Computed values

USbS (space group P4/nmm, No. 129) | HSE06 | mean density of states in a window of roughly ±0.2 eV centred on EF 0.262 states/eV per atom | spin polarization P close to the Fermi level 69.68 % | largest local magnetic moment (spin contribution) 2.468 μB
Sc5GeTe4 (space group I4/m, No. 87), (110) surface, film 12.9 angstroms in thickness | HSE12s+SOC | mean density of states in a window of roughly ±0.2 eV centred on EF 0.519 states/eV per atom
MgLaIrSi2 (space group I-4m2), (100) surface, 6.2 Å film | PBEsol | mean density of states in a window of roughly ±0.2 eV centred on EF 0.621 states/eV per atom
Zr4SnC2Se (space group P-6m2) | PBEsol | mean density of states in a window of roughly ±0.2 eV centred on EF 0.371 states/eV per atom | G_VRH 99.81 GPa | modulus of elasticity (Hill average) 244.7 GPa | elastic stiffness c11 261.8 GPa | elastic stiffness c12 75.17 GPa | elastic stiffness c13 97.36 GPa
In4GeS3 (space group Pmmn, No. 59), (100) surface, film 11.1 angstroms in thickness | r²SCAN+SOC | mean density of states in a window of roughly ±0.2 eV centred on EF 0.271 states/eV per atom
W2B (ditungsten boride) (space group I4/mcm, No. 140), (101) surface, film 5.4 angstroms in thickness | r2SCAN | mean density of states in a window of roughly ±0.2 eV centred on EF 0.676 states/eV per atom
Hf2ZnSi, (010) thin film, thickness t ≈ 9 Å (ordered-cell indices), Ga substitution at the outermost Zn sites | HSE06 | mean density of states in a window of roughly ±0.2 eV centred on EF 0.471 states/eV per atom
VW4Si3 (space group I4/mcm, No. 140), (101) surface, film 6.4 angstroms in thickness | HISS | mean density of states in a window of roughly ±0.2 eV centred on EF 0.495 states/eV per atom